gaseous CoCp(CO)2, 10 Pa in 100 Pa of N2
functional: unimolecular rate theory on r2SCAN-D4//PBE0-D3(BJ)
remark: the same calculation in ωB97M-V missed its lab check on main-group rates; the fastest channel needs a change of spin, so may be far slower
log k upper limit (base 10, k in s⁻¹) for total one-step unimolecular decomposition at 100 °C: -8.3
log k upper limit (base 10, k in s⁻¹) for total one-step unimolecular decomposition at 200 °C: -2.6
log k upper limit (base 10, k in s⁻¹) for total one-step unimolecular decomposition at 300 °C: 1.0
log k upper limit (base 10, k in s⁻¹) for total one-step unimolecular decomposition at 400 °C: 3.4
conservative (lower-bound) decomposition temperature, total one-step unimolecular rate of 0.01 s⁻¹: 215 °C

beta-Si3N4, platinum atom occupying a silicon lattice site (Pt_{Si}), charge -3, spin 1/2, about C1 symmetry, nucleus: N with 2 Si at 1.64 to 1.67 Å and 1 Pt at 2.00 Å, 2.0 Å from the atom with the most spin
functional: HSE
principal component of A(¹⁴N) with the smallest absolute value: 0.82 MHz
¹⁴N principal hyperfine coupling constant (middle by magnitude): 1.33 MHz
A(¹⁴N) principal value (largest in magnitude): 6.19 MHz
part of the ¹⁴N hyperfine constant a_iso due to core-electron spin polarization: -1.08 MHz

low-density non-crystalline InGaZnO4 (mass density 5.53 g/cm³), In atom (bonded to 6 O at 2.14 to 2.33 Å), defect-free, quenched sample 8
functional: r2SCAN with semicore states
remark: such values missed their lab check, which had only other elements; a learned potential made the glass
¹¹⁵In quadrupolar coupling constant C_Q: 131 MHz

Co(CO)3···Si2H6 precursor complex on the gas-phase oxidative-addition pathway to Co(SiH3)2(CO)3, doublet
functional: PBE0-D3(BJ)//ωB97X-D3(BJ)
remark: not checked against measurements
relative enthalpy at 298 K (vs. separated reactants): -61.1 kJ mol⁻¹

the aqueous cleavage of the Hf-O bond of Hf(OH)3-OY(OH)2(H2O) (a cluster model of doped or mixed HfO2) by OH⁻, 3 further explicit waters, etchant at 1 mol/L, hydrolysis
functional: LC-ωPBE-D3(BJ)/SMD//B3LYP-D4
remark: this method missed its lab check; includes the metal's uptake of water; the metal may hold too few waters; forms with a further bridge, which can be much lower, were left out
ΔG of the reactant complex vs. separated reactants (25 °C): -116.9 kJ mol⁻¹
Gibbs energy of activation Δ‡G from separated reactants (hafnium–oxygen bond cleavage, T = 25 °C): -54.0 kJ mol⁻¹
G_rel of the product complex (25 °C, reference: infinitely separated reactants): -64.9 kJ mol⁻¹

P21/c ZrO2 co-doped with 12.5% V on the cation sublattice and 6.25% N on the anion sublattice, stress-free, one quasi-random Zr28V4O60N4 cell
functional: DFT-LDA
remark: not checked against measurements
minimum pseudocubic lattice parameter: 5.061 Å
intermediate pseudocubic lattice constant: 5.123 Å
longest pseudocubic lattice constant: 5.275 Å

GaN, pair made of an interstitial hydrogen atom and a vacant gallium site (H_{i}–Va_{Ga}), net spin 1 μB at charge +1 and 2 μB at charge 0
functional: DD-r2SCAN
remark: the spin is unsure; may be a broken-symmetry spin state; such barriers missed their lab check, and real ones can be far lower
Marcus activation energy for hole capture by the defect in charge state 0: 0.06 eV

dissociation of adsorbed CHNH into adsorbed CNH and an adsorbed H atom on Al-terminated γ-TiAl(110)
functional: r2SCAN+rVV10//rev-vdW-DF2
remark: not checked against measurements; the slab's lower magnetic state isn't used
reaction energy for separately adsorbed reactants and products: -0.39 eV

bond scission of adsorbed HCOO that gives CO2* and H* on molybdenum (321)
functional: rev-vdW-DF2
remark: not checked against measurements
reaction energy for separately adsorbed reactants and products: -0.43 eV

an O vacancy near the interface of amorphous Al2O3 on amorphous InGaZn4O7, 6.7 Å into the amorphous InGaZn4O7 from interface 2, at a site bonded to 1 Ga + 1 In + 1 Zn, Fermi level at the VBM of amorphous InGaZn4O7, against O2 molecules
functional: HISS
remark: one site in one model; not checked against measurements
E_f (q = +1): 2.04 eV
E_f (q = 0): 4.21 eV

amorphous TiO2 with 4.1 OH per 100 Å² of surface, reaction [C5H5N]H* + HfCl4 → [C5H5N]HfCl3* + HCl at a full inhibitor layer of pyridine (bound by pyridine + H* → C5H6N*; 1.4 per nm²), 1.46 nm² cell
functional: ωB97M-V//r2SCAN+rVV10
remark: not checked against measurements; one patch of a glass that a learned potential made; the reference layer relaxed to a lower form
reaction energy to the fully separated products, referenced to the separated reactants: -1.39 eV

polar orthorhombic ZrO2 (space group 29) with a cation-site Ce fraction of 18.8%, stress-free, one quasi-random Zr26Ce6O64 cell, single domain, axis 1 the long one and 3 along the polarization as counted from fluorite
functional: GGA-PBEsol
remark: not checked against measurements
elastic modulus C11: 324 GPa
elastic modulus C22: 375 GPa
elastic modulus C33: 372 GPa
elastic modulus C23: 141 GPa
elastic modulus C13: 120 GPa
elastic modulus C12: 141 GPa

a-SiO2 (4.1 Si-CH3/nm²), C atom (in a molecule with no bond to the surface; bonded to 2 H, O and C; one of 4 alike) of intact adsorbed Si(OEt)4, coverage 0.69 per nm²
functional: r2SCAN ΔSCF on r2SCAN+rVV10 geometries
remark: its lab check passed, but had no case like this; one small patch, and a learned potential made the glass
C 1s core ionization energy (relative to the vacuum level of the surface with no adsorbate, calibrated using one experimental peak): 290.98 eV

TaN [P-6m2], Ta migration by the vacancy mechanism, self-diffusion
functional: RPBE on r2SCAN geometries
remark: not checked against measurements; activation energies built on it missed their lab check
barrier to long-range 3D migration: 3.69 eV

gas-phase reaction Bi(OH)2 → Bi(OH) + OH
functional: a collision-limit estimate on ωB97M(2)//PBE0-D3(BJ)
remark: not checked against measurements
upper bound on log10(k∞/s⁻¹) at 200 °C: -12.5
upper bound on log10(k∞/s⁻¹) at 300 °C: -7.4
upper bound on log10(k∞/s⁻¹) at 400 °C: -3.8

amorphous In-Ga-Zn oxide (In:Ga:Zn = 10:1:1), In atom (bonded to 6 O at 2.09 to 2.26 Å), defect-free, quenched sample 3
functional: HSE06 on r2SCAN geometries
remark: such values missed their lab check, which had only other elements; a learned potential made the glass
¹¹⁵In quadrupolar coupling constant C_Q: 157 MHz

reaction Mo((CH3)3CN)2(HN(CH3)2)(NH2)* → Mo((CH3)3CN)2(NH2)* + HN(CH3)2* on Mo/N-terminated β-Mo2N(001)
functional: r2SCAN+rVV10//rev-vdW-DF2
remark: this method puts whole depositions too far uphill; the program warned about an electronic state
reaction energy for separately adsorbed reactants and products: -0.61 eV

single Cu atom adsorbed on the Ti(0001) surface at a biaxial tensile strain of 1.5%
functional: RPBE
remark: the same calculation in r2SCAN+rVV10 missed its lab check on metal adatoms
energy of adsorption from the free atom (negative for stable adsorption): -3.019 eV

Kr–Zr pair (neutral atoms, isolated), lowest electronic state found, spin-unrestricted
functional: scalar-relativistic r2SCAN
excess of α over β electrons at an interatomic distance of 0.3 Å: 2
excess of α over β electrons at an interatomic distance of 0.35 Å: 0.00
excess of α over β electrons at an interatomic distance of 0.4 Å: 0.00
excess of α over β electrons at an interatomic distance of 0.45 Å: 0.00
excess of α over β electrons at an interatomic distance of 0.5 Å: 2
excess of α over β electrons at an interatomic distance of 0.6 Å: 0.00

isolated slab with 8 metal-atom layers built from bulk ferroelectric Pca21 Hf0.5Zr0.5O2 in the (101) orientation, polar axis c, Hf and Zr in alternate planes, with 1 × (OH⁻ added on the positive face and H⁺ added on the negative face) per 37 Å² cell
functional: r2SCAN+rVV10
remark: not checked against measurements
effective coordination number CN_eff for cation plane 7, starting from the surface with positive polarization charge: 6.5
effective coordination number CN_eff for cation plane 8, starting from the surface with positive polarization charge: 5.0

Zr5Sn3S [P63/mcm], r2SCAN structure
functional: LAK
ρλ along the a axis at constant λ: 44.4 ×10⁻¹⁶ Ω m²
ρ₀λ product along c (constant mean free path approximation): 18.8 ×10⁻¹⁶ Ω m²
constant-mean-free-path ρλ (harmonic mean over the three principal axes): 30.5 ×10⁻¹⁶ Ω m²

splitting of a free NbBr2 molecule into neutral NbBr and Br fragments
functional: B2GP-PLYP-D3(BJ)//ωB97X-D3(BJ)
remark: not checked against measurements
bond dissociation energy at 0 K: 4.46 eV

4H-SiC, pair made of a vacant carbon site and a phosphorus atom occupying a carbon lattice site (Va_{C}–P_{C}), 4H polytype, charge +2, spin 1/2, on the quasi-cubic site of C and the quasi-cubic site of C, about C1 symmetry, nucleus: Si with 3 C at 1.84 to 1.88 Å, 3.23 Å from the atom with the most spin
functional: HSE
remark: the isotropic part lacks core polarization
²⁹Si principal hyperfine coupling constant (smallest in magnitude): -70.6 MHz
²⁹Si hyperfine parameter A2 (principal values ordered by magnitude): -72.6 MHz
largest-magnitude principal value of the ²⁹Si hyperfine tensor: -133 MHz

bare monoclinic HfO2(001), ordered monolayer of the alcohol C8H18O (R-OH → RO* + H*, R = octyl, H* on a surface anion), 3.79 molecules per nm², 1 per cell
functional: BEEF-vdW on rev-vdW-DF2 geometries
remark: not checked against measurements
energy of reaction per attached molecule starting from the unfunctionalised substrate and the gas (negative if downhill): -1.98 eV